Simulation summary

## orthorhombic Cd2BeSeTe2 (Imm2)
DFT-PBEsol results
remark: doubtful
average high-frequency dielectric constant: 8.437
long-wavelength index of refraction (isotropic average): 2.905

## rock-salt KCl (Fm-3m)
DFT-PBEsol results
average high-frequency dielectric constant: 2.386
long-wavelength index of refraction (isotropic average): 1.545
optical birefringence (extraordinary minus ordinary): 0.000
measured: electronic permittivity = 2.22, refractive index = 1.49 (at 1064 nm)

## orthorhombic Sn3TeO4Br2 (Amm2)
DFT-PBEsol results
average high-frequency dielectric constant: 7.548
long-wavelength index of refraction (isotropic average): 2.747

## orthorhombic PtCs2Cl2Br2 (Pmm2)
DFT-PBEsol results
average high-frequency dielectric constant: 2.874
long-wavelength index of refraction (isotropic average): 1.695

## rhombohedral Ga2YLaO6 (R32)
DFT-PBEsol results
average high-frequency dielectric constant: 4.847
long-wavelength index of refraction (isotropic average): 2.202
optical birefringence (extraordinary minus ordinary): -0.070

## monoclinic NbTa3N4O4 (C2)
DFT-PBEsol results
average high-frequency dielectric constant: 7.957
long-wavelength index of refraction (isotropic average): 2.821

## Ca2GeO4 (Fddd)
DFT-PBEsol results
average high-frequency dielectric constant: 3.369
long-wavelength index of refraction (isotropic average): 1.835

## MgZn7SeTe7 (Pmm2)
DFT-PBEsol results
remark: doubtful
average high-frequency dielectric constant: 8.413
long-wavelength index of refraction (isotropic average): 2.901

## tetragonal Zn2CaSrCl8 (I-4)
DFT-PBEsol results
average high-frequency dielectric constant: 3.374
long-wavelength index of refraction (isotropic average): 1.837
optical birefringence (extraordinary minus ordinary): -0.029

## rhombohedral Ti3Si5C8 (R3m)
DFT-PBEsol results
remark: doubtful
average high-frequency dielectric constant: 11.99
long-wavelength index of refraction (isotropic average): 3.463

## cubic ordered K1.25Li0.75O (P-43m)
DFT-PBEsol results
average high-frequency dielectric constant: 3.285
long-wavelength index of refraction (isotropic average): 1.813
optical birefringence (extraordinary minus ordinary): 0.000

## monoclinic LuYLa2O6 (P21/c)
DFT-PBEsol results
average high-frequency dielectric constant: 4.717
long-wavelength index of refraction (isotropic average): 2.172

## orthorhombic TaYN2O (Pmc21)
DFT-PBEsol results
average high-frequency dielectric constant: 7.411
long-wavelength index of refraction (isotropic average): 2.722

## thortveitite-type V2Cd2O7
DFT-PBEsol results
average high-frequency dielectric constant: 4.765
long-wavelength index of refraction (isotropic average): 2.183

## monoclinic Al7GaP7As (Cm)
r²SCAN+D3(BJ) results
average high-frequency dielectric constant: 7.661
long-wavelength index of refraction (isotropic average): 2.768

## monoclinic In4ScYN6 (C2/m)
DFT-PBEsol results
remark: doubtful
average high-frequency dielectric constant: 9.965
long-wavelength index of refraction (isotropic average): 3.157